CoTiNi2Ge4 [Pm], (100) biaxial strain, ε = +1%; GGA-PBEsol; maximum first-shell Co–neighbour separation r_max: 2.926 angstrom; εzz (z normal to the (100) plane): -1.388 %
V2Co3Cu3 [C2/m], under uniaxial strain of -4.5% in the [001] direction; GGA-PBEsol; maximum first-shell Co–neighbour separation r_max: 2.600 angstrom
CoPt2Ni [Cm], under uniaxial strain of -0.5% in the [100] direction; GGA-PBEsol; maximum first-shell Co–neighbour separation r_max: 2.746 angstrom; average lateral strain: 0.164 %
Co3Cu3Sn2 [Pmm2], -1.5% uniaxial strain along [010]; GGA-PBEsol; maximum first-shell Co–neighbour separation r_max: 2.799 angstrom; average lateral strain: 0.551 %
ordered CoGe0.5Si0.5 [P2_1], under uniaxial strain of -1% in the [100] direction; GGA-PBEsol; maximum first-shell Co–neighbour separation r_max: 2.790 angstrom; average lateral strain: 0.312 %
W2Co2CS [Pmn2_1], under uniaxial strain of +3% in the [010] direction; GGA-PBE; maximum first-shell Co–neighbour separation r_max: 2.092 angstrom; average lateral strain: -2.089 %
CoAu2CuSn4 [P2/m], under uniaxial strain of +0.75% in the [001] direction; r²SCAN; maximum first-shell Co–neighbour separation r_max: 2.647 angstrom; average lateral strain: -0.214 %
CoPdNi2 [C2/m], under uniaxial strain of +1% in the [100] direction; GGA-PBE; maximum first-shell Co–neighbour separation r_max: 2.599 angstrom; average lateral strain: -0.274 %